Calculations on an interstitial F atom at the CoSi(001) (B20) / Ru(0001) coincidence heterointerface (solute coverage 1 atom per 0.96 nm², 5:15 coincidence cell, 11.6° rotation, Ru strained 2.5% and -1.4%) with PBEsol (remark: the same calculation in r2SCAN missed its lab check; an idealized interface, with no sites tried inside the Ru; the interface was relaxed in a higher electronic state; the conductor would break within itself first) yield a change in ideal work of separation per segregant atom, Rice-Wang thermodynamic model, segregant on the Ru fracture surface (negative if embrittling) of -3.47 eV.

With PBEsol, we obtain for As at the Σ5 (310)[001] symmetric tilt grain boundary in fcc Cu (one solute atom per 0.81 nm²) (remark: only its sign in r2SCAN was checked against measurements) a solute-induced change in the work of separation per solute atom in the Rice-Wang model, solute staying where cleavage leaves it (negative = embrittling) of -0.89 eV.

Calculations on hcp Ru Σ7 (0001) twist grain boundary containing Ag (one solute per 1.33 nm² of boundary area) with PBEsol (remark: only its sign in r2SCAN was checked against measurements) yield a change in Griffith work of interfacial separation per solute atom (Rice-Wang, negative if embrittling), solute at the energetically preferred site on either fracture surface of -1.08 eV.

With RPBE, we obtain for Nb at the Σ11 (113)[1-10] symmetric tilt grain boundary in fcc Ir (one solute atom per 0.86 nm²) (remark: only its sign in r2SCAN was checked against measurements) a change in Griffith work of interfacial separation per solute atom (Rice-Wang, negative if embrittling), solute at the energetically preferred site on either fracture surface of 0.06 eV.